First-principles data

When Ca2 Ge1 Sn1 Sr2 [Pmn2_1] is calculated with vdW-DF-C09, the ΔE_mix vs. Pnma SrCaSn and Pnma SrCaGe is 8.572 meV atom⁻¹.

We ran HSE06 on Ca4 Ge3 Sn1 Sr4 [Pm] (remark: doubtful: it includes the strain energy of another functional's geometry) and found that its ΔE_mix vs. Pnma SrCaSn and Pnma SrCaGe is 6.253 meV atom⁻¹.